{"compound": "HfB2O5", "space_group": "Pnnm, No. 58", "method": "DD-r2SCANH with spin-orbit coupling", "calculated bandgap [eV]": 6.8}
{"compound": "NaReO4", "space_group": "Cmcm", "method": "HSE", "calculated bandgap [eV]": 5.9}